First-principles data

We ran r2SCAN+rVV10 on a C atom (in C4H13N2OSn; bonded to 3 H and N; one of 4 alike) of the adsorbed product of the step O-Sn(NMe2)3* + H2O → O-Sn(NMe2)2(OH)* + HNMe2 (earlier: Sn(NMe2)4 binds at O-H and loses NMe2 as HNMe2) on α-cristobalite SiO2(101) with 4.9 single silanols per nm² (coverage 0.61 per nm²) (remark: the product may have lower forms) and found that its shortest bond length C-H is 1.09 Å, its longest bond length C-H is 1.10 Å, its bond length C-N is 1.47 Å and its height above the adsorbate-free surface's top heavy atom is 1.5 Å.